{"compound": "Pb₅Ta₄O₁₅", "space_group": "P-3m1", "method": "r²SCANh", "remark": "the crystal is unstable", "reaction energy for loss of solid PbO [eV per formula unit of PbO]": -0.40}
{"compound": "monoclinic Pb3(PO4)2", "space_group": "C2/c", "method": "r²SCANh", "reaction energy for loss of solid PbO [eV per formula unit of PbO]": 0.79}